Task: estimate the r²SCAN+rVV10 result for a Ge₅As₂Te₈(0001) slab (P3̄m1) (outermost layer Te, subsurface As).
Answer: specific surface energy 0.18 J m⁻²

Q: What does r²SCAN with HSE06 band edges give for O vacancy in Ag2InGaO4 (P-3m1) (site 2d at 1/3 2/3 0.42, in equilibrium with the phases into which the crystal would decompose) (remark: further charges may be stable)?
A: The defect formation energy ΔHD,q (q = +1, EF = EV) is 1.77 eV and the defect formation energy ΔHD,q (q = 0, EF = EV) is 3.04 eV.

Q: What does r²SCAN+rVV10 with HSE06 band edges give for a missing cadmium atom in AlCdAsSe (R3m) (in the growth that favours it most) (remark: further charges may be stable)?
A: The ΔHf (EF = E_VBM + Eg/2) is 1.51 eV.

Q: What does DFT-HSE06 give for a hydrogen interstitial defect in diopside (calcium magnesium metasilicate)?
A: The (-/+) level relative to the valence band maximum is 4.79 eV and the (-/+) level's depth below the conduction band minimum is 2.22 eV.

Q: What does DFT-HSE06 give for F on O's site in brannerite-type MgV2O6 (C2/m) (site 4i at 0.35 0 0.89)?
A: The (0/+) level relative to the valence band maximum is 2.28 eV and the (0/+) level's depth below the conduction band minimum is 1.88 eV.

Task: estimate the DFT-r2SCAN result for a neutral missing magnesium atom in Ni₃MgB₂ (P6₄22) (Mg-rich).
Answer: E_form 1.82 eV

Task: estimate the r²SCAN+rVV10 result for a Bi₃Ba₅(101̄1) slab (P6₃/mcm) (outermost layer Bi, subsurface a half-occupied layer of Ba and Ba).
Answer: electron work function 2.67 eV

Q: What does DFT-HSE06 give for the (011̄3) face of theophrastite (nickel hydroxide) (outermost layer H (out of NiH₂), subsurface O, NiH (out of NiH₂) and O, from the bulk band edges)?
A: The electron affinity is 0.19 eV.

Q: What does DFT-r2SCAN give for a rocksalt chromium nitride(210) slab (Fm3̄m) (outermost layer CrN, subsurface CrN, from the bulk band edges)?
A: The ionisation energy is 4.20 eV.

Q: What does DD-RSH-CAM give for tungsten at the tantalum position in wolframite-type scandium tantalate (P2/c)?
A: The zero-phonon line (ZPL) for hole capture at q = 0 is 4.44 eV, the relaxation energy E_rel (hole capture, initial charge 0) is 1.17 eV, the average phonon energy for hole capture in charge state 0 is 88 meV, the lower-bound Huang-Rhys factor for capture of a hole by the defect with charge 0 is 13.3, the classical nonradiative hole-trapping barrier (defect charge 0 before capture) is 2.27 eV and the free-to-bound emission peak (radiative hole capture, initial q = 0) is 3.26 eV.

Task: estimate the r²SCAN with HSE06 band edges result for indium on the lanthanum site in InLaSrO₄ (Pca2₁).
Answer: (0/+) level relative to the valence band maximum 0.63 eV, (0/+) level's depth below the conduction band minimum 3.68 eV, (2-/0) level relative to the valence band maximum 3.33 eV and (2-/0) level's depth below the conduction band minimum 0.98 eV

Q: What does DFT-HSE06 give for Mn₃Cl₇F (Cm)?
A: The calculated monolayer band gap is 1.16 eV.